Crystal; Space group; Case; Method; Remark; Result
L12 Ni3Pt; Pm-3m; dilute Mg solute; r2SCAN; it replaces Ni; "heat of solution at saturation 0.76 eV; change of volume 4.6 Å³ per solute atom"
A15 AlMo3; -; isolated Se solute atom; r2SCAN; it replaces Al; "heat of solution at saturation 1.93 eV; change of volume 0.3 Å³ per solute atom"
FeIr3; Pm-3m; dilute Sn solute; r2SCAN; it replaces Ir; "heat of solution at saturation 0.79 eV; change of volume 5.8 Å³ per solute atom"
AlTi2N; No. 194; isolated Fe solute atom; r2SCAN; it replaces Al; "heat of solution at saturation 0.70 eV; change of volume -1.4 Å³ per solute atom; solute moment 2.9 μB"
L12 AgCu3; No. 221; isolated Ta solute atom; r2SCAN; it replaces Ag; "heat of solution at saturation 0.71 eV; change of volume 1.7 Å³ per solute atom"
HfTe3; P21/m; dilute Ta solute; r2SCAN+rVV10; it replaces Hf; "heat of solution at saturation 0.07 eV; change of volume -5.1 Å³ per solute atom"
hexagonal Mn3Ge; -; isolated Sc solute atom; r2SCAN; it replaces Mn; "heat of solution at saturation 1.36 eV; change of volume 16.5 Å³ per solute atom"
TaN; P-62m; dilute Rh solute; r2SCAN; it replaces Ta; "heat of solution at saturation 2.70 eV; change of volume -0.2 Å³ per solute atom; solute moment 0.9 μB"
Mo4ZrSc; No. 216; isolated Cu solute atom; r2SCAN; it replaces Mo; "heat of solution at saturation 1.08 eV; change of volume -4.0 Å³ per solute atom"
V5Si3; I4/mcm; dilute Fe solute; r2SCAN; it replaces V; "heat of solution at saturation 0.18 eV; change of volume -2.4 Å³ per solute atom; solute moment 2.1 μB"
ordered InSb0.125As0.875; No. 216; isolated Mn solute atom; r2SCAN+rVV10; it replaces In; "heat of solution at saturation 0.83 eV; change of volume -11.5 Å³ per solute atom; solute moment 4.0 μB"
Al8Mn4Ho; No. 139; isolated Cu solute atom; r2SCAN; it replaces Mn; "heat of solution at saturation 0.09 eV; change of volume -1.3 Å³ per solute atom"
L12 titanium trialuminide; No. 221; isolated Si solute atom; r2SCAN; it replaces Al; "heat of solution at saturation 0.82 eV; change of volume -3.0 Å³ per solute atom"
ruthenium oxide (RuO2); No. 136; dilute substitutional Hf on the Ru site; r2SCAN; -; "heat of solution at saturation 1.04 eV; change of volume 6.8 Å³ per solute atom"
CrSi2-type tantalum digermanide; -; isolated Ga solute atom; r2SCAN; it replaces Ge; "heat of solution at saturation -0.22 eV; change of volume -0.1 Å³ per solute atom"
Ni2Nb4N; No. 227; isolated Si solute atom; r2SCAN; it replaces Ni; "heat of solution at saturation 0.01 eV; change of volume 0.7 Å³ per solute atom"